{"compound": "hexagonal La2O3", "space_group": "P-3m1", "system": "Zn on La's site, charge +1, spin 1, about Cs symmetry", "method": "DFT-HSE06", "remark": "a lower, rearranged state exists", "sum of La atomic spin populations [electrons]": -0.02, "sum of O atomic spin populations [electrons]": 2.02, "sum of Zn atomic spin populations [electrons]": -0.01}